According to DFT (r2SCAN), a freestanding nanowire (growth direction [0001], diameter 0.59 nm) of Ni2Al3 (space group P-3m1) (10 atoms per repeat, as Al6Ni4) (remark: not checked against measurements) has an energy per atom relative to the bulk crystal at 0 K of 1.232 eV atom⁻¹ and a surface excess energy based on nominal area at 0 K of 2.17 J/m^2. At the DFT (r2SCAN) level, a freestanding nanowire (growth direction [001], diameter 0.95 nm) of TiSi2 (space group Cmcm) (18 atoms per repeat, as Ti6Si12) (remark: not checked against measurements; magnetic here, unlike the bulk, perhaps spuriously) shows an energy per atom relative to the bulk crystal at 0 K of 0.875 eV atom⁻¹ and a surface excess energy based on nominal area at 0 K of 2.36 J/m^2.